DFT results

cubic BN, C atom occupying a N lattice site adjacent to a C atom occupying a N lattice site, charge +1, spin 1/2, about C2v symmetry, nucleus: N with 4 B at 1.51 to 1.59 Å, 2.74 Å from the atom with the most spin, mean of 4 alike
functional: HSE06
p-orbital spin population in the atom's PAW sphere: 0.017 electrons

NH$_{2}$- and NH-covered beta-phase Si$_{3}$N$_{4}$(0001) (6.0 and 6.0 per nm², respectively), Cl atom (in a molecule with no bond to the surface; bonded to Cl; accepting an H bond from N) of intact adsorbed Cl2, coverage 0.67 per nm²
functional: HSE06 ΔSCF on r2SCAN+rVV10 geometries
remark: not checked against measurements; less sure, as electrons probably drifted into a level that the hole pulls down; a charge-transfer final state, so the main line may lie higher
Cl 2p3/2 core-level shift with respect to Cl bound to another Cl in gaseous Cl$_{2}$: -4.12 eV